DFT results

We ran DFT-r2SCAN on a Zn atom (bonded to 4 O; 3.59 Å from the defect) at an O vacancy holding one H (charge -1; as H on metal; the missing O was bonded to 2 Ga and 2 Zn; nearest metals Zn at 1.8 Å, Zn at 2.2 Å, Ga at 2.7 Å, Ga at 3.1 Å and Ga at 3.4 Å) in amorphous In-Ga-Zn oxide (In:Ga:Zn = 1:3:6) (remark: not checked against measurements; a learned potential made the glass; it may ionize in a larger cell; metals trap two of the electrons, and in HSE06 such forms are almost never as stable as charge +1; without the cell's charged background, about 0.2 eV higher per unit of positive charge; with the core hole its sign may differ) and found that its initial-state Zn 1s core-level binding energy shift relative to the Zn average in the defect-free film is -0.20 eV and its Zn 1s binding energy shift in the initial-state approximation, relative to the same atom without the defect is -0.16 eV.

We ran DFT-r2SCAN on a Zn atom (bonded to 4 O and 1 H; to 5 O without the defect; 1.69 Å from the defect) at interstitial H (charge -1; as H on metal; nearest metals Zn at 1.7 Å, Zn at 1.7 Å, Zn at 2.5 Å, Zn at 2.7 Å and In at 3.0 Å) in amorphous In-Ga-Zn oxide (In:Ga:Zn = 2:1:3) (remark: not checked against measurements; a learned potential made the glass; usually not the lowest form at this charge; includes a lasting rearrangement of the glass; without the cell's charged background, about 0.2 eV higher per unit of positive charge; with the core hole its sign may differ) and found that its initial-state Zn 1s core-level binding energy shift relative to the Zn average in the defect-free film is 0.62 eV and its Zn 1s binding energy shift in the initial-state approximation, relative to the same atom without the defect is 0.70 eV.

When a Zn atom (bonded to 4 O; 3.24 Å from the defect) at an O vacancy (charge +2; the missing O was bonded to 2 Ga and 1 Zn; nearest metals Zn at 2.3 Å, Ga at 2.9 Å, Ga at 2.9 Å, Zn at 3.0 Å and Zn at 3.2 Å) in gallium zinc oxide (amorphous, 1 Ga per 5 Zn) is calculated with DFT-r2SCAN (remark: not checked against measurements; a learned potential made the glass; includes a lasting rearrangement of the glass; without the cell's charged background, about 0.2 eV higher per unit of positive charge; with the core hole its sign may differ), the initial-state Zn 1s core-level binding energy shift relative to the Zn average in the defect-free film is 0.52 eV and the Zn 1s binding energy shift in the initial-state approximation, relative to the same atom without the defect is 0.39 eV.

We ran DFT-r2SCAN on a Zn atom (bonded to 4 O and 1 H; to 4 O without the defect; 1.76 Å from the defect) at interstitial H (charge -1; as H on metal; nearest metals Ga at 1.6 Å, Zn at 1.8 Å, Ga at 3.0 Å, Ga at 3.1 Å and Ga at 3.2 Å) in gallium zinc oxide (amorphous, 2 Ga per 1 Zn) (remark: not checked against measurements; a learned potential made the glass; usually not the lowest form at this charge; includes a lasting rearrangement of the glass; without the cell's charged background, about 0.2 eV higher per unit of positive charge; with the core hole its sign may differ) and found that its initial-state Zn 1s core-level binding energy shift relative to the Zn average in the defect-free film is 0.53 eV and its Zn 1s binding energy shift in the initial-state approximation, relative to the same atom without the defect is 0.27 eV.

We ran DFT-r2SCAN on a Zn atom (neighbours O at 1.94, 1.98, 2.03 and 2.05 Å; nearest metal Zn at 2.97 Å) in indium zinc oxide (amorphous, 1 In per 2 Zn) (quenched structure 5, no defects) (remark: not checked against measurements; a learned potential made the glass) and found that its initial-state Zn 1s core-level binding energy shift relative to the Zn average in the defect-free film is 0.15 eV.

We ran DFT-r2SCAN on a Zn atom (with a share of the trapped electrons; neighbours O at 2.00, 2.24 and 2.26 Å; H at 1.67 Å; nearest metal Zn at 2.46 Å; 1.67 Å from the defect) at an O vacancy with one H 2.7 Å away (charge -1; as H on metal; the missing O was bonded to 1 In and 3 Zn; the metals nearest to the vacant site are Zn at 1.6 Å, Zn at 1.8 Å, In at 2.0 Å, Zn at 2.2 Å and Zn at 3.1 Å) in amorphous In-Ga-Zn oxide (In:Ga:Zn = 5:1:6) (remark: not checked against measurements; a learned potential made the glass; it may ionize in a larger cell; metals trap two of the electrons, and in HSE06 such forms are almost never as stable as charge +1; without the cell's charged background, about 0.2 eV higher per unit of positive charge; with the core hole its sign may differ) and found that its initial-state Zn 1s core-level binding energy shift relative to the Zn average in the defect-free film is 0.70 eV and its Zn 1s binding energy shift in the initial-state approximation, relative to the same atom without the defect is 1.04 eV.

When a Zn atom (bonded to 5 O; 3.73 Å from the defect) at an O vacancy holding one H (charge -1; as H on metal; the missing O was bonded to 2 In and 2 Zn; nearest metals Zn at 1.7 Å, Zn at 2.0 Å, In at 2.1 Å, In at 2.1 Å and In at 3.1 Å) in amorphous 1:1:2 indium-gallium-zinc oxide is calculated with DFT-r2SCAN (remark: not checked against measurements; a learned potential made the glass; it may ionize in a larger cell; metals trap two of the electrons, and in HSE06 such forms are almost never as stable as charge +1; without the cell's charged background, about 0.2 eV higher per unit of positive charge; with the core hole its sign may differ), the initial-state Zn 1s core-level binding energy shift relative to the Zn average in the defect-free film is -0.24 eV and the Zn 1s binding energy shift in the initial-state approximation, relative to the same atom without the defect is -0.33 eV.

When a Zn atom (bonded to 4 O; 3.80 Å from the defect) at an O vacancy holding two H (charge +2; as one H on metal and a hydroxyl; the missing O was bonded to 2 Ga and 1 Zn; nearest metals Zn at 1.7 Å, Ga at 1.8 Å, Ga at 3.0 Å, Ga at 3.1 Å and Ga at 3.6 Å) in amorphous Ga-Zn oxide (Ga:Zn = 1:1) is calculated with DFT-r2SCAN (remark: not checked against measurements; a learned potential made the glass; includes a lasting rearrangement of the glass; without the cell's charged background, about 0.2 eV higher per unit of positive charge; with the core hole its sign may differ), the initial-state Zn 1s core-level binding energy shift relative to the Zn average in the defect-free film is -0.36 eV and the Zn 1s binding energy shift in the initial-state approximation, relative to the same atom without the defect is 0.00 eV.

When a Zn atom (bonded to 5 O; to 4 O without the defect; 2.50 Å from the defect) at interstitial H (charge +1; as a hydroxyl; nearest metals Zn at 2.5 Å, In at 2.6 Å, In at 2.6 Å, In at 3.0 Å and Zn at 3.2 Å) in amorphous In-Zn oxide (In:Zn = 5:1) is calculated with DFT-r2SCAN (remark: not checked against measurements; a learned potential made the glass; without the cell's charged background, about 0.2 eV higher per unit of positive charge; with the core hole its sign may differ), the initial-state Zn 1s core-level binding energy shift relative to the Zn average in the defect-free film is 0.31 eV and the Zn 1s binding energy shift in the initial-state approximation, relative to the same atom without the defect is 0.31 eV.

When a Zn atom (bonded to 4 O; to 5 O without the defect; 2.38 Å from the defect) at an O vacancy (charge 0; the missing O was bonded to 1 Ga and 3 Zn; nearest metals Zn at 1.4 Å, Ga at 1.7 Å, Zn at 1.9 Å, Zn at 2.4 Å and Zn at 3.4 Å) in gallium zinc oxide (amorphous, 1 Ga per 2 Zn) is calculated with DFT-r2SCAN (remark: not checked against measurements; a learned potential made the glass; with the core hole its sign may differ), the initial-state Zn 1s core-level binding energy shift relative to the Zn average in the defect-free film is 0.07 eV and the Zn 1s binding energy shift in the initial-state approximation, relative to the same atom without the defect is 0.59 eV.

When a Zn atom (bonded to 4 O; 3.37 Å from the defect) at an O vacancy holding one H (charge -1; as H on metal; the missing O was bonded to 2 In and 2 Zn; nearest metals Zn at 1.8 Å, Zn at 2.0 Å, In at 2.3 Å, In at 2.7 Å and Zn at 3.4 Å) in indium zinc oxide (amorphous, 1 In per 5 Zn) is calculated with DFT-r2SCAN (remark: not checked against measurements; a learned potential made the glass; it may ionize in a larger cell; metals trap two of the electrons, and in HSE06 such forms are almost never as stable as charge +1; without the cell's charged background, about 0.2 eV higher per unit of positive charge; with the core hole its sign may differ), the initial-state Zn 1s core-level binding energy shift relative to the Zn average in the defect-free film is 0.01 eV and the Zn 1s binding energy shift in the initial-state approximation, relative to the same atom without the defect is 0.04 eV.

We ran DFT-r2SCAN on a Zn atom (bonded to 5 O; to 4 O without the defect; 3.82 Å from the defect) at interstitial H (charge +1; as a hydroxyl; nearest metals Zn at 2.4 Å, Zn at 2.5 Å, Zn at 2.5 Å, In at 2.8 Å and Zn at 2.9 Å) in amorphous In-Zn oxide (In:Zn = 2:1) (remark: not checked against measurements; a learned potential made the glass; without the cell's charged background, about 0.2 eV higher per unit of positive charge; with the core hole its sign may differ) and found that its initial-state Zn 1s core-level binding energy shift relative to the Zn average in the defect-free film is -0.04 eV and its Zn 1s binding energy shift in the initial-state approximation, relative to the same atom without the defect is -0.01 eV.

We ran DFT-r2SCAN on a Zn atom (with a share of the trapped electrons; neighbours O at 1.98, 2.03 and 2.08 Å; nearest metal Zn at 2.49 Å; 2.49 Å from the defect) at interstitial H (charge -1; as a hydroxyl; nearest metals Zn at 2.2 Å, Zn at 2.4 Å, Zn at 2.5 Å, Zn at 2.5 Å and Zn at 2.6 Å) in amorphous In-Zn oxide (In:Zn = 1:3) (remark: not checked against measurements; a learned potential made the glass; it may ionize in a larger cell; metals trap two of the electrons, and in HSE06 such forms are almost never as stable as charge +1; without the cell's charged background, about 0.2 eV higher per unit of positive charge; with the core hole its sign may differ) and found that its initial-state Zn 1s core-level binding energy shift relative to the Zn average in the defect-free film is 0.88 eV and its Zn 1s binding energy shift in the initial-state approximation, relative to the same atom without the defect is 0.52 eV.

When a Zn atom (bonded to 4 O; 4.00 Å from the defect) at an O vacancy (charge 0; the missing O was bonded to 1 Ga and 2 Zn; nearest metals Ga at 1.5 Å, Zn at 1.7 Å, Zn at 2.2 Å, Zn at 3.1 Å and Zn at 3.2 Å) in amorphous In-Ga-Zn oxide (In:Ga:Zn = 1:1:4) is calculated with DFT-r2SCAN (remark: not checked against measurements; a learned potential made the glass; with the core hole its sign may differ), the initial-state Zn 1s core-level binding energy shift relative to the Zn average in the defect-free film is -0.06 eV and the Zn 1s binding energy shift in the initial-state approximation, relative to the same atom without the defect is -0.07 eV.

We ran DFT-r2SCAN on a Zn atom (bonded to 5 O; 3.24 Å from the defect) at an O vacancy (charge 0; the missing O was bonded to 2 In, 1 Ga and 1 Zn; nearest metals Zn at 1.5 Å, Ga at 1.6 Å, In at 2.7 Å, In at 2.7 Å and Zn at 3.2 Å) in amorphous 2:1:2 indium-gallium-zinc oxide (remark: not checked against measurements; a learned potential made the glass; with the core hole its sign may differ) and found that its initial-state Zn 1s core-level binding energy shift relative to the Zn average in the defect-free film is -0.36 eV and its Zn 1s binding energy shift in the initial-state approximation, relative to the same atom without the defect is -0.07 eV.

When a Zn atom (neighbours O at 1.93, 1.95, 2.11 and 2.16 Å; nearest metal Ga at 2.98 Å; 3.5 Å from the defect) at an O vacancy (charge +2; the missing O was bonded to 1 In and 2 Ga; nearest metals Ga at 2.0 Å, In at 2.1 Å, In at 2.8 Å, Ga at 3.0 Å and Ga at 3.1 Å) in melt-quenched amorphous InGaZnO4 (quench rate 270 K/ps) is calculated with DFT-r2SCAN (remark: not checked against measurements; a learned potential made the glass; without the cell's charged background, about 0.2 eV higher per unit of positive charge; with the core hole its sign may differ), the initial-state Zn 1s core-level binding energy shift relative to the Zn average in the defect-free film is 1.01 eV and the Zn 1s binding energy shift in the initial-state approximation, relative to the same atom without the defect is 0.44 eV.